First-principles data

compound; symmetry; theory; cell volume per atom [Å³/atom]
YLaK₂O₄; P2/m, #10; PBEsol; 17
KHCl₂; R-3m, #166; r2SCAN; 31